Calculated properties

CsSrBi [P4/nmm]; HSE06; theoretical minimum direct energy gap 1.399 eV; harmonic mean of the directional hole effective masses 1.022 m_0; median photon energy hν for optical transitions 3.653 eV
Ag4Mg5Al [P4/mmm]; r2SCAN; formation enthalpy -0.15 eV/atom
BaMgC2N4 [R-3m]; PET-OMat-S (machine-learned potential); second-order elastic constant C11 43.62 GPa; second-order elastic constant C12 46.76 GPa; second-order elastic constant C13 45.45 GPa; second-order elastic constant C33 198.9 GPa; second-order elastic constant C44 8.26 GPa
Mn3FeAl4 [P4/mmm]; LDA; magnetization M 0.72 μB per atom
chalcopyrite ZnGeAs2, under biaxial strain of +3% in the (100) plane; r2SCAN; E_strain 13.65 meV per atom; average in-plane normal stress (+ tensile, − compressive) 3.110 GPa
anti-K2NiF4-type Ca4Bi2O, +1.2% shear, axes [001] and [100]; r2SCAN; harmonic mean of the directional hole effective masses 0.229 m_0; E_strain 0.343 meV per atom; shear component of the stress tensor 0.340 GPa
TiPtGe [P4/nmm]; SCAN; theoretical Eg 0.00 eV
Zr4NbN5 [R-3m]; r2SCAN; mass density 7.439 g/cm³; average nearest-neighbour interatomic distance 2.269 Å; unit-cell edge length a 3.222 Å; c-axis length 39.32 Å; avg. NN distance at the Nb site (6 neighbors) 2.245 Å
Ti2AlN [P63/mmc], +1.6% uniaxial strain along [0001], other dimensions held; BEEF-vdW; average DOS within approximately ±0.2 eV of the Fermi level 0.488 states/eV per atom
HfZrTi2V2Ru2 [P-4m2]; PET-OMat-S (machine-learned potential); average volume per atom 16.6 Å³ per atom
CoPt3 [P4/nmm]; PET-OMat-S (machine-learned potential); Voigt–Reuss–Hill shear modulus 65.02 GPa; Young's modulus E in the Hill approximation 177.7 GPa; second-order elastic constant C11 363.2 GPa; second-order elastic constant C12 127.2 GPa; second-order elastic constant C13 186.6 GPa; second-order elastic constant C33 268.8 GPa
Ru5Pt4 [I4/mmm], +2% uniaxial strain along [110]; r2SCAN; average volume per atom 14.4 Å³ per atom
Li2Ga2S3Te [C2]; PBEsol; elastic Debye temperature θD 274.5 K
Ru2CoPt4Cu [P4/mmm]; r2SCAN; average DOS within approximately ±0.2 eV of the Fermi level 0.896 states/eV per atom; spin polarization near the Fermi level -17.55 %; max. atomic spin moment ms 2.267 Bohr magnetons
Li3CeSb2 [P-3m1]; r2SCAN; max. atomic spin moment ms 1.013 Bohr magnetons; median photon energy hν for optical transitions 2.879 eV
ordered Sn0.75Ge0.25 [I-42d]; SevenNet-0 (machine-learned potential); average volume per atom 26.5 Å³ per atom
Cu3AgTiTe4 [I222], (001) biaxial strain, ε∥ = -2.4%, ε⊥ = 0; r2SCAN; CBM effective mass 0.79 m_0
Fe6Si [R-3m], magnetic ordering: ferromagnetic; LDA (remark: doubtful: it includes the strain energy of another functional's geometry); formation enthalpy -0.16 eV/atom
Pb7Se6Te [R3m]; PBEsol; CBM effective mass 0.37 m_0
La8Sc2Sb2SeS3 [C2/m]; PET-OMat-S (machine-learned potential); min. optical phonon freq. at Γ (imag. as negative) -108.8 1/cm
ZrNbC2 [P4/mmm]; PBEsol; formation enthalpy -0.78 eV/atom
Ga3Al5PAs7 [R3m]; r2SCAN; formation enthalpy -0.58 eV/atom
MgHg4Zn2S7 [Imm2]; HSE06; theoretical Eg 1.35 eV
In6AlP2Sb5 [R3m]; PET-MAD-S 1.6 (machine-learned potential); second-order elastic constant C44 20.75 GPa; isotropic Poisson ratio (VRH) 0.301; Vickers hardness (empirical model) 3.376 GPa; aggregate compressional wave velocity VP 3.866 km/s; vt (polycrystal) 2.062 km/s; elastic Debye temperature θD 217.7 K